Calculated properties

Q: What does r2SCAN meta-GGA give for PtNi3Si4 (Pm, monoclinic) (+1.5% biaxial strain in the (001) plane, other dimensions held)?
A: The mean nearest-neighbour distance is 2.317 Å, the shortest bond length from Pt to its first coordination sphere is 2.382 Å and the longest Pt bond length in the first coordination shell is 2.804 Å.

Task: estimate the DFT (PBE) result for Hf5CN4 (I4/m) (on the lattice of Ti5CN4).
Answer: mean nearest-neighbour distance 2.128 Å and average distance from the Hf site to its 6 nearest neighbors 2.132 Å

Task: estimate the DFT (PBE) result for a nanosheet of WTe2.
Answer: mean nearest-neighbour distance 2.755 Å, thickness d from the bottommost to the topmost atom 4.179 Å, a-axis length 3.490 Å, b 6.313 Å and average distance from the W site to its 8 nearest neighbors 2.798 Å

Q: What does DFT (PBE) give for a nanosheet of Y2C2IBr (+2% uniaxial strain along a shortest lattice vector, other dimensions held)?
A: The mean nearest-neighbour distance is 2.222 Å, the thickness d from the bottommost to the topmost atom is 6.756 Å, the shortest bond length from Br to its first coordination sphere is 2.911 Å and the longest Br bond length in the first coordination shell is 3.091 Å.

Q: What does DFT (PBEsol) give for Sc2Se2Te (I-4m2) (on the lattice of Y2Se2Te)?
A: The mean nearest-neighbour distance is 2.774 Å and the average distance from the Sc site to its first coordination shell is 2.856 Å.

Q: What does DFT (PBE) give for MgCd3S3Se (Pm, monoclinic) (on the lattice of MgZn3S3Se)?
A: The mean nearest-neighbour distance is 2.383 Å and the average distance from the Cd site to its 4 nearest neighbors is 2.447 Å.

Q: What does DFT (PBE) give for BiVO4 (P-4m2, tetragonal) (on the lattice of BiTaO4)?
A: The mean nearest-neighbour distance is 2.081 Å and the average distance from the V site to its 4 nearest neighbors is 1.948 Å.

Q: What does DFT (PBEsol) give for Sr2ZrSnO6 (Pmm2, orthorhombic) (on the lattice of Ca2ZrSnO6)?
A: The mean nearest-neighbour distance is 2.147 Å and the average distance from the Sr site to its 4 nearest neighbors is 2.724 Å.

Task: estimate the DFT (PBE) result for a nanosheet of BN (+0.75% biaxial strain in its plane).
Answer: mean nearest-neighbour distance 1.461 Å, thickness d from the bottommost to the topmost atom 0.000 Å, shortest bond length from B to its first coordination sphere 1.461 Å and longest B bond length in the first coordination shell 1.461 Å

Q: What does DFT (PBE) give for Fe2CoNi (P4/mmm) (-2.25% biaxial strain in the (001) plane, other dimensions held)?
A: The mean nearest-neighbour distance is 2.424 Å, the shortest bond length from Co to its first coordination sphere is 2.422 Å and the longest Co bond length in the first coordination shell is 2.842 Å.

Task: estimate the r2SCAN meta-GGA result for FeCo (Pm-3m) (on the lattice of FePd).
Answer: mean nearest-neighbour distance 2.632 Å and average distance from the Co site to its 8 nearest neighbors 2.632 Å

Task: estimate the DFT (PBE) result for CsSrCl3 (P1) (+0.75% shear strain between [100] and [010]).
Answer: mean nearest-neighbour distance 3.072 Å, shortest bond length from Cl to its first coordination sphere 2.854 Å and longest Cl bond length in the first coordination shell 2.860 Å